According to r2SCAN+U, Rb₃K₃Fe₂F₁₂ (Ia3̄d, No. 230) has a density of 3.09 g/cm3 and a decomposition energy (negative if stable) of 75 meV/atom.
According to r2SCAN, monoclinic europium orthosilicate has a ΔH_f of -3.23 eV per atom.
At the r2SCAN level, MoCrP (Pnma) shows a bulk modulus B of 202 GPa.
At the PBE level, Eu₅As₂Te (I4/mcm, No. 140) shows an atomic volume of 29.9 Å³/atom.
According to r2SCAN, Co₃Au₅Ga₄ (P4/mmm, No. 123) has a bulk modulus B of 161 GPa.
At the r2SCAN level, AuSnF8 (C2/c) shows a total magnetic moment per atom of 0.00 μB/atom.
According to HSE06, SrCN2 (I4/mcm) has a total magnetic moment per atom of 0.00 μB/atom.
At the r2SCAN level, NaYHf₂O₆ (Imm2, No. 44) shows a ΔH_f of -3.50 eV per atom.